Computed values

[r²SCAN] Sr2PtAu3Zn4 (space group P-4m2): Au–Zn nearest-neighbor distance = 2.56 Å, Pt–Zn nearest-neighbor distance = 2.57 Å, Sr–Pt nearest-neighbor distance = 3.33 Å
[r²SCAN+U] Zn3MnFe8O16 (space group P-4m2): modulus of rigidity (G) = 72.4 GPa, Young's modulus of elasticity = 192 GPa, Poisson ratio = 0.32, calculated density = 5.21 g/cm3, hydrostatic bulk modulus = 181 GPa, universal anisotropy index A^U = 0.43
[r²SCAN] Ca2Fe2C3 (space group C2/m): unscreened free-carrier plasma energy ħω_p = 3.55 eV, minimum unscreened ħω_p over polarizations = 1.96 eV, lowest bulk plasmon energy = 10.59 eV, solar absorptivity of the opaque material = 54 %, daylight transmittance of a 10 nm film = 32 %, width of the energy range where the principal components of Re ε differ in sign = 0.00 eV
[r²SCAN+rVV10] Rb2PaCl6 (space group P-3m1): Bader volume averaged over Rb sites = 28.7 Å^3, Bader volume averaged over Pa sites = 19.3 Å^3, Bader volume averaged over Cl sites = 32.4 Å^3
[r²SCAN+rVV10 shifted to the HSE06 gap] C16H13BrN4O4S (space group P-1): calculated onset–gap separation (E_onset − E_gap) = 0.05 eV, absorption threshold for vertical transitions at α = 10 μm⁻¹ = 2.46 eV, direct optical absorption coefficient α at λ = 589 nm = 0.00 per μm, ideal solar cell efficiency for a 0.5 μm thick absorber with direct absorption only = 13.0 %
[r²SCAN] Y2Co3Al (space group P63/mmc): density of states at the Fermi energy = 0.59 per eV per atom
[r²SCAN] ordered BaIn2Sn1.5Ge0.5 (space group P-4m2): EFG Vzz (Ba) = -0.82 ×10²¹ V/m², quadrupole asymmetry parameter for barium = 0.26, magnitude of CQ(Ba) = 4.68 MHz, max. NQR freq. (Ba) = 2.37 MHz, EFG Vzz (Ge) = -10.3 ×10²¹ V/m², quadrupole asymmetry parameter for germanium = 0.00
[r²SCAN] ScNi4Ga2Al (space group R-3m): E_f = -0.53 eV per atom
[r²SCAN] Sr2CaAlO4F (space group Fmmm): elastic modulus c11 = 193 GPa, elastic modulus c12 = 54.3 GPa, elastic modulus c13 = 56.4 GPa, elastic modulus c22 = 175 GPa, elastic modulus c23 = 74.4 GPa, elastic modulus c33 = 224 GPa
[r²SCAN] Ta2Ga3Al4 (space group C2/m): reflectivity at 450 nm = 56 %, reflectivity at 550 nm = 54 %, reflectivity at 633 nm = 54 %, reflectivity at 650 nm = 55 %
[r²SCAN] Ti5Co6Cu (space group Immm): bulk modulus = 165 GPa
[r²SCAN] Au2Zn2Bi (space group I4/mmm): number of 6p electrons per bismuth atom in filled states = 3.5, occupied Bi 6p band centre relative to EF = -3.13 eV
[r²SCAN] CaCu6Sb4 (space group P-6): color coordinate L* = 79, CIELAB a* = 2, b* value = 3, C* value in CIELAB color space = 3
[r²SCAN] La12MgNi6 (space group Im-3): modulus of rigidity (G) = 13.8 GPa, Young's modulus of elasticity = 36.8 GPa, Poisson ratio = 0.33, calculated density = 6.29 g/cm3, hydrostatic bulk modulus = 36.9 GPa, universal anisotropy index A^U = 0.31
[r²SCAN] MgIrP (space group Pnma): unscreened free-carrier plasma energy ħω_p = 3.47 eV, minimum unscreened ħω_p over polarizations = 2.80 eV, lowest bulk plasmon energy = 21.11 eV, solar absorptivity of the opaque material = 54 %, daylight transmittance of a 10 nm film = 36 %, width of the energy range where the principal components of Re ε differ in sign = 0.00 eV
[r²SCAN] SrLa3Ni8 (space group R3m): average volume per atom = 16.3 A^3/atom